Calculated properties

When interstitial S (S_i) diffusion in zirconium disilicide [Cmcm, orthorhombic] (at rest S takes a site of Si and pushes that atom out, in the fastest direction, along [100], under 1 bar each of H2S and H2, as if the solution stayed dilute and no compound formed) is calculated with r2SCAN+rVV10 + harmonic transition-state theory on rescaled r2SCAN geometries and vibrations (remark: not checked against measurements; one saddle of the network is mostly a move of host atoms, with an assumed prefactor), the log10 of the permeability in atoms/(m s) (100 °C) is -38.5, the log10 of the permeability in atoms/(m s) (400 °C) is -12.6 and the log10 of the permeability in atoms/(m s) (800 °C) is -0.4.
When the reaction Mo(PhEt)2* → Mo(cyclo[C(CHCH3)CHCHCHCHCH])(PhEt)* + H* on Mo(321) precovered with 5.4 CO per nm² (1.67 nm² cell, PhEt: ethylbenzene) is calculated with RPBE//rev-vdW-DF2 (remark: the barrier may be too low, as DFT didn't follow the whole path), the energy of the transition state relative to the gas-phase reactant is 0.10 eV and the energy of the transition state less that on the clean surface, both relative to the gas is 2.22 eV.